Calculated properties

Meep, on r²SCAN with the gap of HSE06 run on mullite-type Bi₂Al₄O₉ finished: extinction ratio of the wire-grid polariser at a wavelength of 248 nm = 1.8 dB, WGP transmission T (λ = 248 nm) = 94 %
r²SCAN+rVV10 run on SrAl2S4 [R-3m] finished: enthalpy of formation = -1.5 eV atom⁻¹
r²SCAN+U run on Ca14CuCdO16 [Pmmm] finished: calculated band gap = 1.3 eV
DD-RSH-CAM with spin-orbit coupling run on 3R-silver aluminate finished: calculated energy by which the lowest direct gap exceeds the band gap with the DD-RSH-CAM functional = 1.63 eV
DFT-r2SCAN run on Hf₃SiC [Cmcm, no. 63] finished: shear modulus G = 107 GPa, modulus of elasticity in tension = 265 GPa
DFT-r2SCAN run on Ba₃NiO₄ [R3̄c, no. 167] (remark: without LO-TO splitting) finished: highest Γ-point phonon frequency = 607 cm^-1
Boltzmann equation in r²SCAN+U run on CrZr2O6 [P-1] finished: wave-like tunneling fraction of the lattice thermal conductivity at 300 K from the Boltzmann transport equation with r2SCAN+U = 6.37 %, average frequency-normalised phonon broadening at 300 K from r2SCAN+U Boltzmann transport calculations = 2.53 %
DFT-HSE06 run on CaMn₂P₂ [P3̄m1, no. 164] finished: calculated direct band gap = 1.54 eV
r²SCAN+rVV10 run on Pb₅Bi₂Te₈ [P3̄m1, no. 164] finished: volume per atom = 34 Å3/atom
Boltzmann equation in r²SCAN+U run on Bi2Fe4O9 [Pbam] finished: wave-like tunneling fraction of the lattice thermal conductivity at 300 K from the Boltzmann transport equation with r2SCAN+U = 12.82 %, average frequency-normalised phonon broadening at 300 K from r2SCAN+U Boltzmann transport calculations = 3.03 %
r²SCAN+U run on Cu₄O(PO₄)₂ [Pnma, no. 62] finished: calculated direct band gap = 2.04 eV
r²SCAN+U run on GdY₃V₄O₁₆ [C222, no. 21] (remark: without scattering by spins) finished: κL along a at 300 K (BTE, r2SCAN+U) = 7.87 W m-1 K-1, lattice thermal conductivity along the b axis at 300 K (BTE, r2SCAN+U) = 5.99 W m-1 K-1, lattice thermal conductivity along the c axis at 300 K (BTE, r2SCAN+U) = 5.96 W m-1 K-1, largest eigenvalue of κ_lat (r2SCAN+U, phonon BTE, T = 300 K) = 7.87 W m-1 K-1, directionally averaged isotopically pure lattice thermal conductivity κ_lat at 300 K from the Boltzmann transport equation with r²SCAN+U = 6.62 W m-1 K-1
DFT-r2SCAN run on tribarium silicate [I4/mcm, no. 140] finished: ion-clamped dielectric constant (r²SCAN) = 3.58
G0W0 from r²SCAN run on WGe2 [I4/mmm] finished: G0W0 quasiparticle lifetime of electrons 2 eV above the Fermi level = 16.2 fs, G0W0 electron inelastic mean free path at 2 eV = 10.0 nm, G0W0 electron inelastic mean free path at 5 eV = 2.6 nm, τh at 2 eV (G₀W₀) = 15.9 fs, hole λ_inel (2 eV, G₀W₀) = 6.7 nm
r²SCAN, from the elastic constants run on ErAgO2 [R-3m] finished: vL (polycrystal) = 4.57 km/s, shear-wave speed in the polycrystal = 2.02 km/s, Debye temperature θD calculated from elastic constants = 252 K
DFT-r2SCAN run on L12 YPd3 [Pm-3m], (221) surface finished: surface energy = 1.6 J/m²
BSE on r²SCAN run on zinc-blende GaN [F-43m] finished: nitrogen K-edge XANES linear dichroic signal = 0.00 Mb, E_CBM − E_peak for the first N K-edge XANES peak (BSE) = -2.3 eV
r²SCAN+U run on nickel oxide (100) surface [Fm3̄m, no. 225] finished: surface energy = 1.1 J/m²
DFT (LDA) run on Y₃Pd₂ (101̄1) surface [R3̄, no. 148] finished: surface energy = 1.2 J/m²
DFT-r2SCAN run on Pr₂Pd₄P₃ [I4̄m2, no. 119] finished: electron–phonon coupling constant times mean square phonon energy (r2SCAN, including any spin–orbit correction) = 80 meV², logarithmic average phonon frequency ω_log in r2SCAN, including any spin-orbit correction = 12.9 meV, Jd (clean limit) = 0.00 MA/cm²
DFT-r2SCAN run on TaNb₂C₂ [R3̄m, no. 166] finished: net spin moment = 0.0 Bohr magnetons per atom
DFT-r2SCAN run on quartz-type BPO4 [P3121], (11-24) surface finished: surface energy = 1.0 J/m²
r²SCAN+U run on Sm₂MgTiO₆ [P2₁/c, no. 14] (remark: without LO-TO splitting) finished: highest Γ-point phonon frequency = 703 cm^-1
PBEsol with the coupling to phonons, with spin-orbit coupling run on tetragonal tungsten disilicide finished: Sommerfeld coefficient with SOC = 0.57 mJ/(mol K²)
DFT-r2SCAN run on BiPt₂Te₃ [P3̄m1, no. 164] finished: bulk modulus B0 = 53 GPa
r²SCANh run on LBO (lithium triborate) [Pna2₁, no. 33] finished: net spin moment = 0.0 Bohr magnetons per atom
DFT-HSE06 run on scandium oxysulfide [P3̄m1, no. 164] finished: lattice thermal conductivity along the a axis at 300 K from the Boltzmann transport equation with HSE06 = 15.99 W m-1 K-1, κL along b at 300 K (BTE, HSE06) = 15.99 W m-1 K-1, c-axis lattice thermal conductivity at 300 K from the Boltzmann transport equation with HSE06 = 10.95 W m-1 K-1, phonon mean free path at which the normalized cumulative κL reaches 0.5 (BTE with HSE06, T = 300 K) = 22.5 nm, orientation-averaged phonon thermal conductivity at 300 K excluding phonon-isotope scattering (BTE with the HSE06 hybrid functional) = 14.41 W m-1 K-1, Γ_4ph/Γ_total of heat-carrying phonons (HSE06, 300 K) = 5 %
r²SCAN, intrinsic part, bands filled at 300 K run on Ca₂BiO₄ [Pbam, no. 55] finished: collinear spin Hall conductivity from r2SCAN with spins parallel to the spin current = 2 ħ/e S/cm, σSH (r2SCAN) = 7 ħ/e S/cm
Boltzmann equation in the hybrid HSE06 run on Ca3WO6 [P21/c] finished: wave-like tunneling fraction of κL at 300 K from the Boltzmann transport equation with HSE06 = 28.12 %, highest-to-lowest directional ratio of lattice thermal conductivity κl at 300 K obtained by solving the BTE with HSE06 = 1.11, min. principal κL (300 K, BTE, HSE06) = 2.20 W m-1 K-1, average phonon linewidth as a percentage of frequency at 300 K from a BTE calculation at the HSE06 level = 4.82 %, Tr(κph)/3 at 300 K at the HSE06 level = 2.34 W m-1 K-1
DFT-HSE06 run on K3AsSe4 [Pnma] finished: enthalpy of formation = -0.9 eV atom⁻¹
DFT-HSE06 run on Ba₇ZrN₆ [Pbcn, no. 60] finished: calculated direct band gap = 2.09 eV
r²SCAN+DMFT at 600 K with a fixed double counting, paramagnetic, with an assumed rate for phonons run on FeCo₄ [I4/m, no. 87] finished: DMFT resistivity at 600 K = 52 uOhm cm, paramagnetic DMFT Seebeck coefficient at 600 K = 1 μV K⁻¹